According to r2SCAN+SOC, V₄C₂PS [P6̄m2, No. 187] has a volume of 11.1 Å^3/atom.

At the HSE06 level, CeZn2GaAl [Imm2] shows a volume of 19.6 Å^3/atom.

At the LDA level, Ge2Si3 [Imm2] shows a volume of 20.4 Å^3/atom.

According to BEEF-vdW, cubic spinel ZnGa₂O₄ has a volume of 10.9 Å^3/atom.